* strontium hafnium titanium oxide (Sr₂HfTiO₆) in Pmm2, No. 25, +2.25% [100] uniaxial strain: DFT (PBEsol) mean atomic volume 13.1 A^3/atom